r²SCAN gives the neutral point defect Va_O in SnNb3O6 (P63, no. 173) a vacancy-induced change in total magnetic moment of 0.87 μ_B.

band alignment in G0W0 (on r2SCAN's bands) gives the (-141) surface plane of GeAs2O7 (P-1, no. 2) an ionization energy (G0W0) of 11.90 eV and a one-shot GW electron affinity at the most stable facet of 5.96 eV.

r²SCAN gives Cd2SnGeN4 (I-4, no. 82) a magnetic moment of 0.00 μB/atom.

r2SCAN+U gives BeCo23O24 (P1, no. 1) (remark: the magnetic order is undecided) a site magnetic moment (max.) of 2.47 μ_B, a saturation magnetization of 0.06 T and an energy of the lowest non-ferromagnetic order relative to the ferromagnetic state of -56 meV per magnetic atom.

r²SCAN predicts that PbBO3 (R-3, no. 148) has a bulk modulus B_0 of 108 GPa.

the study of doping limits (r2SCAN+rVV10, against HSE06's band edges) predicts that LiCuSiS3 (Cc, no. 9) has an E_C − E_F at the n-type doping limit of 1.28 eV.

r²SCAN gives the (110) surface plane of Sc2RuPt (Fm-3m, no. 225) a specific surface energy of 1.91 J/m2.

r2SCAN+D4 predicts that Ba3VSe5 (I4/mcm, no. 140) has a volume of 30.3 Å³/atom.

band alignment in G0W0 (on r2SCAN's bands) gives the (001) surface plane of RbPb2I4Br (I4/mcm, no. 140) (against: water) (remark: about 0.9 eV more on a face of like energy; the crystal distorts in a learned potential) an ionization energy (G0W0) of 6.30 eV, an E_vac − E_CBM (G_0W_0) of 2.57 eV and a G0W0 driving force for oxygen evolution at pH 7 of 1.04 eV.

r2SCAN+rVV10 predicts that ZrTaS (P4/nmm) has an E_form of -1.15 eV/atom.

r2SCAN+U gives ScMoO3 (R3c) a magnetic moment of 0.00 μB/atom.

r2SCAN+U predicts that Ba8Ni3Ta4O24 (R-3m) has a volume of 14.3 Å³/atom.